Computed values

Crystal; Space group; Method; Result
CsInI₄; P2₁/c; r2SCAN+rVV10; "electron effective mass at 5° from the normal to the ab plane 0.46 mₑ; effective electron mass at 5° to the a direction 1.2 mₑ; electron effective mass along b 1.8 mₑ"
KPb₂(CO₃)₂F; P6₃/mmc; r2SCAN+rVV10; "in-plane electron effective mass m*ab 0.76 mₑ; electron mass parallel to the c-axis 0.40 mₑ"